Computed values

* amorphous HfO<sub>2</sub> with 6.7×10¹⁴ OH/cm², reaction MeSH → SMe* + H* (by S-H scission; MeSH = methanethiol), A = 1.19 nm² per cell: HSE06-D3(BJ)//r2SCAN+rVV10 (remark: not checked against measurements; one patch of a glass that a learned potential made; other bonds change too) reaction energy to the adsorbed products relative to the separated reactants (annealed surface) -0.85 eV
* Si<sub>0.5</sub>Ge<sub>0.5</sub>(100)-(2×1):Cl (1 Cl per dimer atom), reaction Ge2H6 → GeH2(GeH3)* + H*, A = 1.22 nm² per cell: HSE06-D3(BJ)//r2SCAN+rVV10 (remark: not checked against measurements; one random arrangement of the alloy) reaction energy to the adsorbed products, relative to the separated reactants 0.01 eV
* surface reaction CH<sub>3</sub>CH<sub>2</sub>OH(ads) + F(ads) → CH<sub>3</sub>CH<sub>2</sub>O(ads) + HF(ads) on Mo(110) bearing 10.7 preadsorbed F per nm², in-plane cell area 1.12 nm²: rev-vdW-DF2 (remark: not checked against measurements; the layer rearranges into a higher form than its reference, and a lower one may exist; an adsorbed state may be short-lived; the layer has a lower arrangement that the search missed) reaction energy with each species adsorbed separately 0.09 eV
* CH<sub>2</sub>NH* dissociation to CH<sub>2</sub>N* + H* at the (111) surface of copper: RPBE//rev-vdW-DF2 (remark: not checked against measurements) reaction energy with each species adsorbed separately 0.43 eV
* amorphous SiO<sub>2</sub> with 4.1×10¹⁴ OH/cm², reaction O-H* + SiH3(NiPr2) → O-SiH2(NiPr2)* + H2 (SiH3(NiPr2) = (diisopropylamino)silane), A = 1.45 nm² per cell: optB88-vdW//r2SCAN+rVV10 (remark: not checked against measurements; one patch of a glass that a learned potential made; the gaseous product is hardly bound there; the slab has a lower form) reaction energy to the adsorbed products, relative to the separated reactants -1.60 eV
* bare Ru(0001), reaction HfCl4 → HfCl3* + Cl* at a full inhibitor layer of HCOOH (bound by HCOOH → CHO2* + ½ H2; 7.6 per nm²), 1.57 nm² cell: r2SCAN+rVV10 (remark: not checked against measurements; the inhibitors move aside, over an unknown barrier) reaction energy to the adsorbed products, relative to the separated reactants -0.50 eV
* the reaction Ir(CH2CHCH2)* + H* → Ir* + CH3CHCH2* on Ir(111): r2SCAN+rVV10//rev-vdW-DF2 (remark: this method puts whole depositions too far uphill) reaction energy with each species adsorbed separately 1.06 eV
* amorphous Al<sub>2</sub>O<sub>3</sub> with 7.2×10¹⁴ OH/cm², reaction [C4H10O3P]* + Mo(CO)6 → [C4H10O3P]Mo(CO)5* + CO at a full inhibitor layer of butylphosphonic acid (bound by BuPO3H2 + OH* → PC4H10O3* + H2O; 5.4 per nm²), less one molecule per cell,, A = 1.11 nm² per cell: r2SCAN+rVV10 (remark: not checked against measurements; one patch of a glass that a learned potential made; the reference layer relaxed to a lower form; the slab has a lower form) reaction energy to the adsorbed products, relative to the separated reactants 1.20 eV, reaction energy including product desorption, relative to the separated reactants 1.20 eV
* MoO<sub>2</sub>Cl<sub>2</sub>* + SiCl<sub>3</sub>* -> MoO<sub>2</sub>Cl* + SiCl<sub>4</sub>* on Si-terminated Mo<sub>3</sub>Si (110): optB88-vdW//rev-vdW-DF2 (remark: this method puts whole depositions too far uphill) reaction energy with each species adsorbed separately 1.02 eV
* a-Si:H with 10 at.% H (H<sub>12</sub>Si<sub>108</sub> model), reaction Si-Si + H2 → Si-H + H-Si of one molecule with one Si-Si bond, representative site, bond length 2.33 Å, first shell of attacked Si: 4 Si, first shell of leaving Si: 4 Si at 89°, 111°, 134° to the bond: r2SCAN on r2SCAN+rVV10 geometries (remark: the same calculation in r2SCAN+rVV10 missed its lab check on reaction energies; a learned potential made the glass; some cells of the glass have a lower form) net reaction energy E<sub>rxn</sub> (reference: molecule in vacuum and empty glass matrix, negative values favorable) 1.02 eV
* the reaction Co(Cp)* + H* → Co* + CpH* on Si-terminated CoSi2(111): r2SCAN+rVV10//rev-vdW-DF2 (remark: this method puts whole depositions too far uphill) reaction energy with each species adsorbed separately 0.89 eV
* process MoO(NH<sub>2</sub>)Cl<sub>3</sub>(a) → MoO(HCl)(NH)Cl<sub>2</sub>(a) on a β-Mo<sub>2</sub>N(001) slab terminated by Mo/N: r2SCAN+rVV10//rev-vdW-DF2 (remark: this method puts whole depositions too far uphill) reaction energy with each species adsorbed separately 1.49 eV
* formation of cyclo[CCCH<sub>2</sub>CCCHCHCH]* and H* from cyclo[CCCH<sub>2</sub>CCHCHCHCH]* on the IrAl(110) facet with Al/Ir termination: r2SCAN+rVV10//rev-vdW-DF2 (remark: not checked against measurements) reaction energy with each species adsorbed separately -0.66 eV
* decomposition of B2* to 2 B* on Si-terminated NbSi<sub>2</sub>(10-12): optB88-vdW//rev-vdW-DF2 (remark: not checked against measurements) reaction energy with each species adsorbed separately -0.71 eV
* dissociation of adsorbed SiFCH₃ into adsorbed SiCH₃ and an adsorbed F atom on Ni-terminated δ-Ni₂Si(100) (axes b < a < c): optB88-vdW//rev-vdW-DF2 (remark: not checked against measurements) reaction energy with each species adsorbed separately 0.29 eV
* reaction CH* → C* + H* on Si/Ti-terminated C54-TiSi2(131) (axes a < b < c): optB88-vdW//rev-vdW-DF2 (remark: not checked against measurements; the surface itself rearranges) reaction energy with each species adsorbed separately 0.70 eV
* reaction SiF* + H* → HF* + Si* on Ru/Si-terminated CsCl-type RuSi(110): optB88-vdW//rev-vdW-DF2 (remark: not checked against measurements) reaction energy with each species adsorbed separately 1.77 eV
* reaction Rh(CH2CHCHCH2)(Cp)* + H* → Rh(CH2CHCHCH2)* + CpH* on Rh(111): r2SCAN+rVV10//rev-vdW-DF2 (remark: this method puts whole depositions too far uphill; the slab's lower magnetic state isn't used) reaction energy with each species adsorbed separately 0.03 eV
* surface reaction Al(CH<sub>3</sub>CH(CH<sub>2</sub>)CH<sub>3</sub>)_ads → Al_ads + CH<sub>3</sub>CH(CH<sub>2</sub>)CH<sub>3</sub>_ads on Al/Co-terminated CoAl(110): rev-vdW-DF2 (remark: this method puts whole depositions too far uphill) reaction energy with each species adsorbed separately 0.54 eV
* reaction of adsorbed RhF<sub>6</sub> with adsorbed SiCl<sub>3</sub> to form adsorbed RhF<sub>5</sub> and SiCl<sub>3</sub>F on silicon-terminated RhSi(011) (MnP-type structure with b < a < c): rev-vdW-DF2 (remark: this method puts whole depositions too far uphill) reaction energy with each species adsorbed separately -1.61 eV
* a-MoO<sub>3</sub> surface (4.1 OH nm⁻²) representing the native oxide of molybdenum, reaction O-H* + MoCp2H2 → O-MoH2(C5H5)* + CpH (MoCp2H2 = bis(cyclopentadienyl)dihydridomolybdenum), A = 1.46 nm² per cell: rev-vdW-DF2//r2SCAN+rVV10 (remark: not checked against measurements; one patch of a glass that a learned potential made) reaction energy including product desorption, relative to the separated reactants -0.28 eV, net reaction energy with reactants and products at infinite separation and the surface annealed -0.19 eV
* reaction H<sub>2</sub>* + I* → HI* + H* on Al-terminated Al<sub>3</sub>Ta(110): rev-vdW-DF2 (remark: not checked against measurements) reaction energy with each species adsorbed separately 1.56 eV
* SiH<sub>2</sub>I* → SiHI* + H* on Ni/Si-terminated NiSi(111): r2SCAN+rVV10//rev-vdW-DF2 (remark: not checked against measurements) reaction energy with each species adsorbed separately -0.66 eV
* cleavage of hydrogen from surface-bound CH<sub>3</sub>C(CH)C(CH<sub>2</sub>)CH<sub>2</sub>, with CH<sub>3</sub>C(C)C(CH<sub>2</sub>)CH<sub>2</sub> and H both staying adsorbed, on RuAl(100) terminated by aluminum: optB88-vdW//rev-vdW-DF2 (remark: not checked against measurements) reaction energy with each species adsorbed separately 0.98 eV
* B–O bond cleavage in adsorbed BO, leaving B* and O*, on NiAl(110) with mixed Al/Ni termination: rev-vdW-DF2 (remark: not checked against measurements) reaction energy with each species adsorbed separately 0.68 eV
* Si<sub>2</sub>N<sub>2</sub>O with an amorphous structure, reaction Si-N + NH3 → Si-NH2 + H-N of one molecule with one Si-N bond, a single typical 1.72 Å bond between the attacked Si (bound to 4 N) and the leaving N (bound to 3 Si, angles to the bond 118° and 128°): r2SCAN+rVV10 (remark: this method missed its lab check on reaction energies; a learned potential made the glass; other bonds change too; the attacked bond doesn't fully break) net reaction energy E<sub>rxn</sub> (reference: molecule in vacuum and empty glass matrix, negative values favorable) 1.34 eV
* hydrogenated amorphous SiCN with 39 atomic percent hydrogen (simulated as Si<sub>36</sub>N<sub>22</sub>C<sub>28</sub>H<sub>54</sub>), reaction Si-CH3 + HCl → Si-Cl + CH4 of one molecule with one Si-CH3 bond, mean of representative bonds, n = 3: r2SCAN+rVV10 (remark: this method missed its lab check on reaction energies; the glass is a bond-switching model; many such bonds gave no path) energy of reaction (referenced to the free gas and pristine glass, with the byproduct desorbed to the gas phase, negative when favorable) -1.28 eV
* otherwise saturated H/Si(110) surface, reaction SiCl3* + H* → SiCl2* + HCl(g) (elimination from an adsorbed fragment; the group's Cl leaves with the other site's H, and its Si atom bonds to that site) at two bonded surface atoms (Si-SiCl3 and Si-H), in-plane supercell area of 1.25 nm²: HSE06-D3(BJ)//r2SCAN+rVV10 with a CCSD(T) cluster correction (remark: not checked against measurements) reaction energy ΔE with the products at infinite separation 2.57 eV, reaction energy (to the adsorbed products, before desorption) 2.42 eV, energy of desorption of the volatile reaction product 0.15 eV
* amorphous Si3N4 with 4.3 NH2 and 4.3 NH per nm², carrying the product of RuO4 → RuO4* (with new covalent bonds), reaction RuO2(μ-O)2* + H2 → (RuO2(μ-O)2·H2)* (with its H-H bond parted), A = 1.16 nm² per cell: r2SCAN+rVV10 (remark: not checked against measurements; its edge-sharing tetrahedra may be unusually reactive; one patch of a glass that a learned potential made; the precursor's own reaction is doubtful; the slab has a lower form) reaction energy to the adsorbed products, relative to the separated reactants -2.18 eV
* reaction Zr(N(CH3)2)* → Zr(CH3NCH2)* + H* on Si-terminated ZrSi2(021) (axes c < a < b): optB88-vdW//rev-vdW-DF2 (remark: this method puts whole depositions too far uphill) reaction energy with each species adsorbed separately 0.27 eV
* hydrogen-terminated Si(001)-2×1 surface with one arsenic atom on the nearest equivalent top-layer site that is not bonded to the reacting site, reaction H* + H* → H2(g) (recombinative desorption) at the two atoms of one dimer (Si-H and Si-H), no H on As, 2.36 nm² surface cell: r2SCAN+rVV10 (remark: not checked against measurements) reaction energy with products at infinite separation 2.21 eV, pre-desorption reaction energy (to adsorbed products) 2.17 eV, desorption energy of the volatile product 0.04 eV
* Al–ligand bond cleavage in Al(CH<sub>3</sub>CH(CH<sub>3</sub>)O)(C<sub>2</sub>H<sub>5</sub>)* yielding Al(C<sub>2</sub>H<sub>5</sub>)* + CH<sub>3</sub>CH(CH<sub>3</sub>)O* on the Al-terminated γ-TiAl (110) facet: RPBE//rev-vdW-DF2 (remark: this method puts whole depositions too far uphill) reaction energy with each species adsorbed separately 0.15 eV